Compound  Space group  System  Theory  Remark  Result
Zr adatom on Al-terminated D023 Al3Zr(110)  -  most stable termination, unreconstructed  RPBE  the same calculation in r2SCAN missed its lab check on pure metals' adatoms; its lowest form is Zr on Al's site plus Al adatom; a lower path may exist  barrier height for migration crosswise to [-110] 1.39 eV; diffusion activation energy Q = E_f + Em across [-110], stoichiometric crystal at 300 °C 2.76 eV; hopping barrier across [-110] measured from the deepest metastable state on the hop path 1.24 eV
Nb2N  P-31m, #162  diffusion of interstitial cobalt  optB86b-vdW on r²SCAN geometries  not checked against measurements; a lower path may be missing  in-plane migration barrier, (001) plane 1.35 eV; upper limit on the migration energy for diffusion in all three dimensions 2.21 eV; transition-state solution energy of Co, highest saddle, vs. elemental bulk Co 4.52 eV
NiSi  Pnma, #62  diffusion of interstitial germanium, b is the shortest and c the longest lattice vector  r²SCAN  not checked against measurements  energy barrier for migration parallel to [010] 1.55 eV; migration energy for three-dimensional diffusion 1.86 eV; transition-state solution energy of Ge, highest saddle, vs. elemental bulk Ge 5.07 eV; energy of the true interstitial relative to the lowest-energy configuration, in which it occupies a host site 1.35 eV; direct interstitial hopping barrier (no intermediate substitutional configuration) 0.58 eV
Ta  Im-3m  Si migration by the vacancy mechanism, path: the lowest for long-range travel, on Ta's site, paired with a vacancy of Ta  PBEsol  -  activation energy for migration 0.82 eV
Ti2N  P42/mnm  Mo migration by the interstitial mechanism  HSE06 on r²SCAN geometries  not checked against measurements; a lower, disordered structure isn't counted; a hybrid on so coarse a k-mesh is unreliable in a metal  energy barrier for migration parallel to [001] 0.51 eV
beta-Ga2O3  C2/m  S migration by the vacancy mechanism, path: the lowest for long-range travel along one line, on O's site, paired with a vacancy of O, charge +2  PBEsol  not checked against measurements  activation energy for migration 1.88 eV; volume of migration, defined as +∂Em/∂p -6.0 Å³; strain derivative of the migration barrier for biaxial strain in the (001) plane (tensile positive) 178 meV/%; strain coefficient of the migration energy under uniaxial tension along [100] 167 meV/%
HfN  Fm-3m, #225  vacancy-mediated platinum diffusion, occupying the N lattice site, associated with a missing N atom  optB86b-vdW on r²SCAN geometries  not checked against measurements; activation energies built on it missed their lab check  migration energy for three-dimensional diffusion 3.37 eV; peak energy of the highest impurity–vacancy exchange step, measured from the most strongly bound impurity–vacancy pair 3.27 eV
diffusion of the Si vacancy along the coincidence interface of Si-terminated CoSi2(111) with N-terminated WC-type TaN(0001)  -  matched at 7:12 surface cells, rotated by 10.9°, TaN strained by -2.2% and -2.2%  r²SCAN  this method missed its lab check; an idealized interface; a lower structure may exist; the clean interface may be only metastable  barrier height for diffusive migration along [-101] 2.35 eV; barrier height for diffusive migration along [1-21] 2.35 eV; minimum migration barrier over directions, relative to the bulk value 0.44 eV; migration barrier in the easiest direction minus the bulk's, plus the segregation energy -0.96 eV